First-principles data

Compound & Symmetry & Case & Method & Remark & Electron effective mass [m0] \\
\hline
rhombohedral GaInS2 & R3m, rhombohedral & isolated sheet, 1-layer & revPBE+D3(BJ) & - & 0.23 \\
orthorhombic Pd2NiCs2Se4 & Fmmm, orthorhombic & - & DFT (PBE) & - & 0.86 \\
trigonal Mg3SiGe2N6 & P31m, trigonal & - & DFT (PBEsol) & - & 0.18 \\
Sc5GaN6 & P-62m & - & DFT (PBEsol) & - & 0.44 \\
monoclinic La2Br5Cl & Pm, monoclinic & - & DFT (PBEsol) & doubtful & 4.94 \\
orthorhombic NbSbO5 & Cmc2_1, orthorhombic & - & DFT (PBEsol) & - & 1.49 \\
orthorhombic BiLi9Sb2 & Immm, orthorhombic & - & WC & doubtful & 0.36 \\
cubic ReLiSrBaO6 & F-43m, cubic & - & DFT-LDA & - & 0.87 \\
monoclinic InAl5N2P4 & Pm, monoclinic & - & r2SCAN meta-GGA & - & 0.25 \\
BN & P-6m2 & sheet, 1 layer & r2SCAN+rVV10 & - & 0.93 \\
HfZrGe2O8 & I-4 & - & DFT-LDA & - & 0.75 \\
monoclinic Na6I5Cl & C2/m, monoclinic & - & DFT (PBEsol) & - & 0.28 \\
tetragonal Ag4BrClI2 & I4mm, tetragonal & - & PBE+D3(BJ) & - & 0.21 \\
rhombohedral Si3Ge3N8 & R-3m, rhombohedral & - & revPBE+D3 & - & 0.35 \\
tetragonal SnTiCa2O6 & P4/mmm, tetragonal & - & DFT (PBE) & doubtful & 1.85 \\
tetragonal Pb2Cs2IBr5 & I4/mmm, tetragonal & - & PBE+D3(BJ) & - & 0.20 \\